First-principles data

O vacancy near the interface of monoclinic-phase HfO2(001) on an amorphous SiO2 layer, 6.0 Å into the amorphous SiO2 from interface 1, total charge 0, reaction: Si-Si + H2O → Si-OH + H-Si by r2SCAN+rVV10 + transition-state theory with a kT/h prefactor (remark: one path at one site in one model; may include a change elsewhere in the stack; not checked against measurements) -> log10 of the zero-point-corrected forward rate per second (at 125 °C) -8.0, log10 of the zero-point-corrected forward rate per second (at 400 °C) 0.8, log10 of the zero-point-corrected reverse rate per second (at 125 °C) -17.0, log10 of the zero-point-corrected reverse rate per second (at 400 °C) -4.6
ZrF3 + H⁺ + 2e⁻ channel in the electron ionization of gas-phase ZrHF3 by B2GP-PLYP-D3(BJ)//ωB97X-D3(BJ) (remark: not checked against measurements) -> thermochemical threshold energy at 0 K 16.64 eV
free-standing (10-10)-cut membrane of corundum-structured Al2O3 (R-3c) comprising 12 cationic layers, indices referred to a 4.8 × 4.8 × 13.0 Å cell, 2 O adsorbed as peroxide per 62 Å² surface cell on each side by r2SCAN+rVV10 (remark: not checked against measurements) -> change from the bulk in the spacing between cation layers 1 and 2 (counted from the surface, mean of both faces) 5.9 %, change from the bulk in the spacing between cation layers 2 and 3 (counted from the surface, mean of both faces) 2.1 %, change from the bulk in the spacing between cation layers 3 and 4 (counted from the surface, mean of both faces) -2.0 %, change from the bulk in the spacing between cation layers 4 and 5 (counted from the surface, mean of both faces) 1.2 %, change from the bulk in the spacing between cation layers 5 and 6 (counted from the surface, mean of both faces) -0.8 %, change from the bulk in the spacing between cation layers 6 and 7 (counted from the surface, mean of both faces) 0.5 %
amorphous Si3N4 with NH2 and NH surface densities of 4.3 and 4.3 nm⁻², respectively, C atom (in C6MoO6; bonded to O and Mo; 4.0 Å above the adsorbate-free surface's top heavy atom) of reacted Mo(CO)6 (turned into C6H2MoNO6 (with NH2 from the slab, on Si)), at a coverage of 0.86/nm² by r2SCAN ΔSCF on r2SCAN+rVV10 geometries (remark: not checked against measurements; one small patch, and a learned potential made the glass; the surface is metastable, as it has a lower form; other products may be lower) -> core-level C 1s binding-energy shift (relative to C bonded to O and Mo in gaseous hexacarbonylmolybdenum) -2.99 eV, initial-state part of the C 1s shift (relative to C bonded to O and Mo in gaseous hexacarbonylmolybdenum) -1.98 eV, final-state (screening) part of the C 1s shift (relative to C bonded to O and Mo in gaseous hexacarbonylmolybdenum) -1.01 eV
CaPd2P2 (space group I4/mmm) by DFT-HSE06 (remark: not checked against measurements) -> Fermi surface area summed over both spins 22.9 Å⁻², mean Fermi velocity 8.16 ×10⁵ m/s, density of states at the Fermi level 0.294 states/(eV atom)
Si dangling bond (back-bonded to two Ge and one O) near the HfO2/SiO2/Si0.75Ge0.25(001) interface with Si0.75Ge0.25 strained to Si, 0.4 Å into the Si0.75Ge0.25 from interface 4, the lower (001) face of Si0.75Ge0.25 against SiO2, total charge 0, reaction: Si-H → bare Si + H on a nearby anion by HISS (remark: one path at one site in one model; the products have a lower arrangement; the same calculation in HSE06 missed its lab check) -> reverse barrier 0.10 eV, reaction energy (final less initial state) 2.80 eV
Al0.75Sc0.25N (wurtzite), Zr content 6.25% of cation sites, compensating cation vacancies 2.08% of cation sites, stress-free, one Al32Sc12Zr3N48 SQS, homogeneous ferroelectric reversal along the path through the layered-hexagonal nonpolar reference by r2SCAN+rVV10 (remark: not checked against measurements) -> switching barrier 88.4 meV per formula unit, energy of the reversed state relative to the start, with the dopants left in place 9.7 meV per formula unit, spontaneous polarization (half the charge switched along c) 101.5 μC/cm²
F interstitial segregant at the (114)[1-10] symmetrical tilt grain boundary in C11b-type WSi2, Γ = 1/0.82 atoms/nm² by DFT-PBEsol (remark: not checked against measurements) -> Rice-Wang change in the work of separation per solute atom (negative if embrittling) (solute at its most stable site on either fracture surface) -3.47 eV
C2H5* + O* → C2H4* + OH* step on the (0001) surface of Ru by rev-vdW-DF2 (remark: not checked against measurements) -> reaction energy (each species adsorbed separately) 0.27 eV
gaseous V(NMe2)4, name: tetrakis(dimethylamido)vanadium by binary-encounter-Bethe (BEB) theory on Hartree-Fock orbitals with an ωB97M-V threshold (remark: not checked against measurements; Hartree-Fock's electronic state may differ from DFT's) -> peak total electron-impact ionization cross section 34.5 Å², electron energy at the peak of the ionization cross section 77 eV
H-substituted β-Ga2O3 (C2/m, H on O sites, H/(H+O) = 2.78 at.%, 1.6×10²¹ cm⁻³), ordered array of neutral impurities, 3 nearest-neighbor Ga of which 1 tetrahedral, pure host's r2SCAN lattice, local symmetry Cs, spin-orbit coupling neglected by HSE06 on r2SCAN geometries (remark: not checked against measurements; another form is close in energy, and other methods may prefer it) -> shift of the valence band edge on doping (aligned at the host's cores) -0.046 eV, spectral weight kept by the valence band edge 89 %, share of the valence band edge on H 0.1 %, shift of the conduction band edge on doping (aligned at the host's cores) 0.028 eV, spectral weight kept by the conduction band edge 93 %, share of the conduction band edge on H 1.7 %
ferroelectric LiNbO3 (space group R3c), interstitial N by G0W0 from r2SCAN + r2SCAN relaxation energies (remark: a lower state may be missing; the host's gap is unsure; not converged with the cell's size; not checked against measurements) -> transition level above valence band (0/-1) 3.32 eV
(001) CuCl2, top Cu atom (originally bonded to 4 Cl) carrying 1 NH3, cell area 1.67 nm² by r2SCAN+rVV10 (remark: a lower magnetic state may exist) -> Bader charge of the Cu atom 1.03 e, total Bader charge of the ligands 0.20 e, outward displacement of the Cu atom 1.45 Å, length of the Cu atom's shortest bond to the surface 2.29 Å, number of the Cu atom's remaining bonds to the surface 4
amorphous Ta2O5 with 4.7 OH per nm², carrying the product of O-H* + Ru(dmbd)(CO)3 → O-Ru(CO)3(dmbd·H)*, reaction Ru(CO)3(dmbd·H)* + H2 → RuH(CO)3(dmbd·H)* + H* (with that H on an atom that held the fragment), lateral cell area 1.27 nm², under 10 Pa of gas by transition-state theory on r2SCAN+rVV10 (remark: not checked against measurements; one patch of a glass that a learned potential made; the precursor's own reaction is doubtful; the saddle may be that of another motion; the slab has a lower form; with estimated vibrations) -> log10 of the prefactor of the reaction from the adsorbed state in s⁻¹ (250 °C) 10.7, log10 of the rate constant of the reaction from the adsorbed state in s⁻¹ (250 °C) 0.2
amorphous In-Ga-Zn oxide (In:Ga:Zn = 1:3:2), O atom (bonded to 1 In, 1 Ga and 1 Zn; 3.85 Å from the defect) at interstitial H (charge -1; as a hydroxyl; nearest metals Zn at 2.4 Å, In at 2.7 Å, Ga at 2.7 Å, Zn at 2.7 Å and In at 2.8 Å) by HSE06 on r2SCAN geometries (remark: such values missed their lab check; a learned potential made the glass; metals trap two of the electrons, and in HSE06 such forms are almost never as stable as charge +1; includes a lasting rearrangement of the glass; the sign means little, as η is near 1) -> quadrupole coupling C_Q of ¹⁷O 3.61 MHz
clean Ta(110) slab, etch step HCl(g) → Cl (on 3 Ta) + H (on 3 Ta) (HCl breaking its H-Cl bond), cell area 1.23 nm² by r2SCAN+rVV10 (remark: not checked against measurements) -> reaction energy (from the separated reactants to the product) -3.92 eV
H(ads) on bare In0.5Ga0.5As(110), atomic adsorption, surface coverage 0.69 /nm² by r2SCAN+rVV10 (remark: the alloy is an ordered stand-in) -> shortest bond from adsorbate H to surface As 1.51 Å
MgO (space group Fm-3m), B on Mg's site next to interstitial H, charge 0, C3v symmetry, local vibrational mode: the highest of 4, mainly a stretch of B-H by DFT-r2SCAN -> harmonic wavenumber 3052 cm-1, harmonic wavenumber (D in place of the defect's H) 2244 cm-1, harmonic wavenumber (¹⁰B in place of ¹¹B at the defect's B) 3064 cm-1
bare Mo(110) versus amorphous SiO2 with 4.1 OH per nm², initial uptake of bis(tert-butylimido)bis(dimethylamido)molybdenum after the inhibitor butanal (100 Pa; a full layer wherever it stays), precursor at 10 Pa by transition-state theory on r2SCAN+rVV10 (no better than guessing on published processes) (remark: this method missed its lab check on sticking probabilities; first steps on ideal surfaces, not a film's selectivity; one patch of a glass that a learned potential made; the slab has a lower form; this approach missed its lab check on selectivity; uptake on Mo(110) may be too low; uptake on SiO2 may be too high) -> log10 of the uptake rate on Mo(110) over that on SiO2 (150 °C) -66.7, log10 of the uptake rate on Mo(110) over that on SiO2 (250 °C) -56.1, log10 of the uptake rate on Mo(110) over that on SiO2 (350 °C) -48.9
zinc-blende indium phosphide, P self-interstitial, charge +2, spin 1/2, about C3v symmetry, nucleus: In with 4 P at 2.54 to 2.63 Å, 3.42 Å from the atom with the most spin, mean of 3 alike by DFT-HSE06 (remark: this charge is never the stable one; the isotropic part lacks core polarization) -> principal ¹¹⁵In hyperfine value (smallest in size) 76.5 MHz, principal ¹¹⁵In hyperfine value (middle in size) 77.1 MHz, principal ¹¹⁵In hyperfine value (largest in size) 96.1 MHz
precursor complex in the gas-phase ligand metathesis of MoF6 with AlH(CH3)2 giving MoHF5 and Al(CH3)2F, singlet spin state by PW6B95-D3(BJ)//ωB97X-D3(BJ) (remark: not checked against measurements) -> enthalpy at 298 K relative to the separated reactants -23.3 kJ/mol
MoSi2 (molybdenum disilicide) (space group No. 139), randomly distributed Mo vacancies, 5.8 defects per 100 lattice sites, i.e. 17% of the Mo sublattice, static lattice, directionally averaged by LDA + Kubo-Greenwood on PBEsol geometries (remark: not checked against measurements; the cells have too few levels near the Fermi level for a sure extrapolation; the true value may be far higher, owing to localization; it may even be an insulator; the host has few or slow carriers, so it may be off severalfold) -> residual resistivity 1240 μΩ cm, residual resistivity per defect concentration 210 μΩ cm per % of sites
gas-phase dissociative ionization e⁻ + Hf(CH2tBu)Cl3 → HfCl3 + CH2tBu⁺ (rearranged) + 2 e⁻ by ωB97M-V//ωB97X-D3(BJ) (remark: not checked against measurements) -> thermochemical threshold energy at 0 K 9.68 eV
antipolar orthorhombic (Pbca) ZrO2 with Ca on 3.12% of the cation sites and compensating vacancies on 1.56% of the O sites, stress-free, one quasi-random Zr31CaO63 cell by DFT (LDA) (remark: not checked against measurements) -> calculated band gap (counting any defect levels) 3.59 eV